First-principles data

magnesium metasilicate (MgSiO3) in C2/m, no. 12, (100) surface plane, t_film = 15.5 Å by HSE06@PBE -> conduction band minimum below the vacuum level 2.83 eV